VMoAs4 (Cm), (010) surface, 6.5 Å film by BEEF-vdW (remark: doubtful: it includes the strain energy of another functional's geometry) => surface formation energy 1.39 J/m²
(010) BaCuBiSe3 surface (No. 11), slab thickness = 4.2 Å by r2SCAN meta-GGA => calculated lowest direct band-gap energy E_dir 1.714 eV
BaSr3Pd (No. 221), point defect Rb_Ba, substitution level 1/8 by HSE06 hybrid DFT => DOS within ~0.4 eV of EF 0.728 states/eV per atom
(11-20) Ni3GeSi surface (No. 187), slab thickness = 9.5 Å by r2SCAN meta-GGA => work function φ 4.98 eV
U2PtC2 (No. 139) by r2SCAN meta-GGA => DOS within ~0.4 eV of EF 1.078 states/eV per atom, spin polarization around the Fermi energy 63.24 %, largest local magnetic moment (spin contribution) 1.311 Bohr magnetons
ZrMo2 Laves phase, point defect Ta_Zr, substitution level 1/8 by r2SCAN meta-GGA => cell length a 7.576 Å, ⟨dNN⟩ (dopant site, 16-fold coordination) 3.160 Å, relative change in volume per atom -0.851 %
V2Mn3CoSi2 (No. 160) by r2SCAN meta-GGA (remark: doubtful: the average over energy may be far from the value at the Fermi level itself, and can even change the other way) => DOS within ~0.4 eV of EF 0.346 states/eV per atom
LiLuRhSb (No. 44) by PBEsol+DMFT => largest persistent d-electron local moment in the paramagnet 0.008 Bohr magnetons, largest instantaneous d-shell magnetic moment 1.134 Bohr magnetons